an O vacancy in amorphous InGaZnO4 (cooled at 3 K/ps), 168-atom sample no. 5
functional: HISS
remark: a learned potential made the glass; not checked against measurements
(+2/0) charge transition level below the conduction band minimum, between the most stable site of each charge state: 0.02 eV